First-principles data

- ZrTi₂Ga in P2/m, #10: r2SCAN meta-GGA reflectance at a wavelength of 450 nm 52 %, reflectance at a wavelength of 550 nm 54 %, reflectance at a wavelength of 633 nm 54 %, reflectance at a wavelength of 650 nm 54 %
- hexagonal close-packed platinum: r2SCAN meta-GGA reflectance at a wavelength of 450 nm 65 %, reflectance at a wavelength of 550 nm 70 %, reflectance at a wavelength of 633 nm 77 %, reflectance at a wavelength of 650 nm 78 %
- Ag₂ZnGa₂ in Cmc2₁, #36: r2SCAN meta-GGA reflectance at a wavelength of 450 nm 73 %, reflectance at a wavelength of 550 nm 71 %, reflectance at a wavelength of 633 nm 73 %, reflectance at a wavelength of 650 nm 74 %
- BaMg2Ag3 in Cmcm: r2SCAN meta-GGA reflectance at a wavelength of 450 nm 66 %, reflectance at a wavelength of 550 nm 68 %, reflectance at a wavelength of 633 nm 72 %, reflectance at a wavelength of 650 nm 73 %